Computed values

Crystal, Symmetry, Theory, Remark, Energy of mixing from Ta2SnO6 and Nb2SnO6 in the C2/c structure [meV/atom]
TaNb3Sn2O12, P1, AM05, doubtful: it includes the strain energy of another functional's geometry, 0.122